According to r2SCAN+U, Sr$_{4}$Fe$_{3}$RuO$_{12}$ (space group P4/mmm) has a formation energy of -2.3 eV per atom.

At the r2SCAN level, BaNiPdGe$_{2}$ (space group I$\bar{4}$m2) shows a formation energy of -0.6 eV per atom.

At the r2SCAN level, barium zinc niobium oxide (Ba2ZnNbO6) (space group Fm-3m) shows a formation energy of -2.7 eV per atom.

According to r2SCAN, Ca$_{4}$Mg$_{3}$ (space group P6/mmm) has a formation energy of 0.0 eV per atom.

At the r2SCAN level, Zn$_{3}$In$_{5}$ (space group Cmmm) shows a formation energy of 0.1 eV per atom.

According to r2SCAN, SrCuInS$_{3}$ (space group Cmcm) has a formation energy of -1.2 eV per atom.

According to r2SCAN, Ba$_{2}$Ag$_{3}$InAl$_{4}$ (space group P$\bar{4}$m2) has a formation energy of -0.3 eV per atom.

According to r2SCAN, NbRhPt3 (space group Cmcm) has a formation energy of -0.6 eV per atom.

At the r2SCAN level, YMnNiSi$_{2}$ (space group I$\bar{4}$m2) shows a formation energy of -0.7 eV per atom.

At the r2SCAN+rVV10 level, Tl2ScInBr6 (space group R-3) shows a formation energy of -1.3 eV per atom.

At the r2SCAN level, ScHfIn$_{2}$ (space group P4/mmm) shows a formation energy of -0.4 eV per atom.

According to r2SCAN, Cs$_{4}$CaZn$_{3}$F$_{12}$ (space group R$\bar{3}$m) has a formation energy of -3.0 eV per atom.

According to r2SCAN, ScNbSn (space group P4/nmm) has a formation energy of -0.5 eV per atom.

According to r2SCAN+rVV10, FrNaTe (space group P4/nmm) has a formation energy of -1.2 eV per atom.

According to r2SCAN+rVV10, Rb$_{2}$PbHBr$_{5}$ (space group Cmc2$_{1}$) has a formation energy of -1.3 eV per atom.

At the r2SCAN level, CsMg$_{2}$P$_{3}$O$_{10}$ (space group Pbcn) shows a formation energy of -2.7 eV per atom.